- titanium niobium chromium nitride TiNb3CrN5 (Imm2): r2SCAN net spin moment 0.23 μB per atom
- intermetallic Ti2MoNi (P4/mmm), in the Ti2MoPd lattice: MACE-MPA-0 (machine-learned potential) elastic tensor component C44 34.08 GPa, Poisson's ratio ν_H in the Hill approximation 0.333, polycrystalline longitudinal elastic wave velocity v_l 5.064 km s⁻¹, S-wave velocity of the polycrystalline material 2.536 km s⁻¹, θ_D from elastic constants 337.1 K
- intermetallic Hf3IrAu2Al3 (P-62m), P = 12 GPa: r2SCAN cell volume per atom 16.6 Å³ per atom
- ordered HgGeP0.5As1.5 (P1): ωB97X (remark: doubtful: it includes the strain energy of another functional's geometry) ΔE relative to the C2 ordered structure (50% unlike pairs) 1.162 meV/atom